First-principles data

* N5Nb2Ti3 (space group R-3m), on the lattice of Hf3Nb2N5: rev-vdW-DF2 calculated band-gap energy 0.00 eV
* SiO2 (space group P6222), +3% uniaxial strain along [0001], other dimensions held: r2SCAN meta-GGA calculated band-gap energy 6.11 eV; vs experiment: unstrained SiO2 (phase not stated): band gap = 9.0 eV (300 K)
* CoFeK2Se4 (space group C2): DFT (PBE) calculated band-gap energy 0.00 eV
* orthorhombic GeN2Zn, -1.5% biaxial strain in the (100) plane: B3LYP calculated band-gap energy 3.55 eV; vs experiment: unstrained GeN2Zn (Pna21): band gap = 3.3 eV (approximate value)
* MgZnSSe (space group P3m1): HSE06@PBE calculated band-gap energy 2.64 eV
* AlGaSb2 (space group R3m), -3% uniaxial strain along [11-20]: PBE0@PBE calculated band-gap energy 1.52 eV
* CrNbSi (space group P-62m), on the lattice of NbCrGe: DFT (PBEsol) calculated band-gap energy 0.00 eV
* Ba2O6PbZr (space group Fm-3m), -3% biaxial strain in the (001) plane: DFT (PBEsol) calculated band-gap energy 2.37 eV
* AuInPdSn (space group F-43m): DFT-LDA calculated band-gap energy 0.00 eV
* Mn2Ni4PdPt (space group Pmmm): DFT-LDA calculated band-gap energy 0.00 eV
* La2S2Te (space group I4/mmm): HSE06@PBE calculated band-gap energy 2.02 eV
* Ba2O9SrTi3 (space group P-3m1): DFT-LDA calculated band-gap energy 1.67 eV
* ilmenite CdO3Sn: r2SCAN meta-GGA calculated band-gap energy 1.80 eV; vs experiment: band gap = 3.07 eV (ilmenite)
* monoclinic HfO2: DFT (PBE) calculated band-gap energy 4.11 eV; vs experiment: band gap = 5.7 eV (monoclinic)
* W2Mo2GeSi7 (space group P4mm), +2.4% biaxial strain in the (001) plane: DFT (PBEsol) calculated band-gap energy 0.00 eV
* CoIr3 (space group Pmmm), on the lattice of CoCu3: DFT (PBE) calculated band-gap energy 0.00 eV
* AlLaMgO4 (space group I4mm): DFT (PBE) calculated band-gap energy 2.51 eV
* Ge2PtS3Se3, two-dimensional (2D) nanosheet, +1% biaxial strain in its plane: HSE06@PBE calculated band-gap energy 1.20 eV
* CN4Nb3Ta2 (space group Cm): DFT (PBE) calculated band-gap energy 0.00 eV
* α-SnS (space group Pnma), +3% biaxial strain in the (100) plane: HSE06@PBE (remark: doubtful) calculated band-gap energy 1.50 eV; vs experiment: unstrained SnS (orthorhombic, Pnma): band gap = 1.1 eV (approximate)
* GeSe, sheet, +2% uniaxial strain in its plane, at right angles to a shortest lattice vector, other dimensions held: HSE06 hybrid DFT calculated band-gap energy 1.37 eV
* Al2CaO6Sr (space group P4/mmm), +1.5% uniaxial strain along [001]: DFT (PBE) calculated band-gap energy 0.00 eV
* zinc-blende GeSi, at 2 GPa: DFT (PBE) calculated band-gap energy 0.57 eV; vs experiment: Si0.5Ge0.5 (alloy, amorphous): optical gap = 1.43 eV (film, hydrogenated a-Si,Ge:H, about 50 at.% Ge, magnetron sputtered, Tauc plot)
* zinc-blende ZnSe (space group F-43m), -2.25% biaxial strain in the (110) plane, other dimensions held: DFT (PBEsol) calculated band-gap energy 1.35 eV; vs experiment: unstrained ZnSe (F-43m): band gap = 2.67 eV (300 K, direct)